DFT results

Crystal; Space group; Method; Remark; Result
Ti2Pd2GeSi; Pmc21; GGA-PBEsol; without LO-TO splitting; highest phonon wavenumber at q = 0 (without LO–TO splitting) 403 cm^-1
PbSn2Se3; P-3m1; mBEEF; -; V/N 28.0 A^3/atom